Calculated properties

VSn2(0001) surface (P6222, No. 180), 4.9 Å film by HSE12 (remark: doubtful) => work function φ 4.20 eV
Ca4Zn3Sn(10-10) surface (R-3m, No. 166), 4.5 Å film by r2SCAN => work function φ 2.71 eV
Ca3Pd4Sn2(010) surface (C2/m, No. 12), 4.5 Å film by PBEsol => work function φ 2.75 eV
WSe2, Sc substituting for W in a sheet, 14.3% Sc by PBEsol => work function φ 5.25 eV
Au3Cu2(001) surface (C2/m, No. 12), 13.4 Å film by r²SCAN+SOC => work function φ 4.87 eV
LaAuSi(11-20) surface (P-6m2, No. 187), 4.3 Å film by MS1 => work function φ 3.42 eV
Pd13Sn2(100) surface (P-1, No. 2), 9.0 Å film by mBEEF => work function φ 4.76 eV
Ti3Zn2O (P4132), (001) surface, 8.4 Å film by WC => work function φ 3.12 eV